Calculated properties

clean Si(001)-2×1, calculated in a cell of four dimers, reaction Si2H6(g) → SiH3* + SiH3* (dissociative adsorption; the two halves go to facing atoms of two dimer rows) at whichever two nearby dimer atoms give the lowest path (bare Si and bare Si), 1.18 nm² cell by r2SCAN+rVV10 (remark: this method missed its lab check on barriers; a spin crossing wasn't calculated; a state with two lone dangling bonds may have a lower, spin-polarized form; its electronic state is in doubt) => reverse barrier 2.14 eV